Simulation summary

amorphous InGaZnO4 (a-InGaZnO4), interstitial H (charge -1; with two electrons trapped on metals); r²SCAN (remark: not checked against measurements; a learned potential made the glass; with the core hole its sign may differ; some sites may ionize in a larger cell; some sites aren't minima in HSE06; most sites include a lasting rearrangement of the glass; most sites are probably less stable than at charge +1); scatter (1σ) of the initial-state O 1s binding-energy shift (among 64 sites, each averaged over the O other than a hydroxyl's within 4 Å of the defect, relative to the same atoms without it) 0.12 eV
gaseous SnCl3(OMe), name: trichloro(methoxo)tin; G0W0@ωB97X-D3(BJ)//ωB97X-D3(BJ) (remark: not checked against measurements); binding energy of occupied level 2 (counted from the highest, with levels of like energy grouped) 11.8 eV; binding energy of occupied level 3 (counted from the highest, with levels of like energy grouped) 12.3 eV; binding energy of occupied level 4 (counted from the highest, with levels of like energy grouped) 12.7 eV; binding energy of occupied level 5 (counted from the highest, with levels of like energy grouped) 13.0 eV; binding energy of occupied level 6 (counted from the highest, with levels of like energy grouped) 14.1 eV; binding energy of occupied level 7 (counted from the highest, with levels of like energy grouped) 15.4 eV